First-principles data

crystal; case; theory; remark; base-10 logarithm of the equilibrium fractional coverage of the intact adsorbate at 250 °C, without reactions
methylated amorphous SiO2 (a model of SiOCH), with 2.8 Si-CH3 and 1.4 OH per nm²; "bis(ethylcyclopentadienyl)ruthenium adsorbed on a full inhibitor layer of 1,3-dimethylimidazol-2-ylidene (bound by IMe + H* → C5H9N2*; 0.7 per nm²), 1.45 nm² cell, gas at 10 Pa"; transition-state theory on r²SCAN+rVV10; "not checked against measurements; one patch of a glass that a learned potential made; the slab may have a lower form; with estimated vibrations"; -6.5